Simulation summary

r2SCAN predicts that In on Hf's site next to a vacancy of O in monoclinic HfO2 (P21/c) (on the O site with 3 Hf neighbours at a mean 2.08 Å, net spin 0 μB at charge +1 and 1 μB at charge 0) (remark: one charge is never the lowest (negative U); the host also self-traps holes; such energies were too low in their lab check) has a vertical emission energy if radiative (hole capture at charge 0) of 1.62 eV and a vertical photoionization energy (hole release from charge +1) of 4.24 eV.